DFT results

isolated slab with 5 metal-atom layers built from bulk ferroelectric Pca21 ZrO2 in the (111) orientation, polarization along c, 1 F⁻ adsorbed on the positive surface and 1 O replaced by F on the negative surface per 46 Å² cell by r2SCAN+rVV10 (remark: not checked against measurements) => CN_eff (cation layer 1 from the polarization's positive face) 5.8, CN_eff (cation layer 2 from the polarization's positive face) 6.7, CN_eff (cation layer 3 from the polarization's positive face) 6.8, CN_eff (cation layer 4 from the polarization's positive face) 6.7, CN_eff (cation layer 5 from the polarization's positive face) 5.8
a free-standing (-101) film of 5 cation layers cut from monoclinic (P21/c) HfO2, bare by r2SCAN+rVV10 (remark: not checked against measurements) => effective coordination number in cation layer 1 from the surface, averaged over both faces 5.0, effective coordination number in cation layer 2 from the surface, averaged over both faces 6.8, effective coordination number in cation layer 3 from the surface, averaged over both faces 6.6
isolated slab with 4 metal-atom layers built from bulk ferroelectric Pca21 Hf0.5Zr0.5O2 in the (100) orientation, polar axis along c, alternating Hf and Zr planes, clean surfaces by r2SCAN+rVV10 (remark: not checked against measurements; it may have no barrier to the lower form; only metastable) => CN_eff (cation layer 1 from the polarization's positive face) 4.7, CN_eff (cation layer 2 from the polarization's positive face) 5.7, CN_eff (cation layer 3 from the polarization's positive face) 5.7, CN_eff (cation layer 4 from the polarization's positive face) 4.7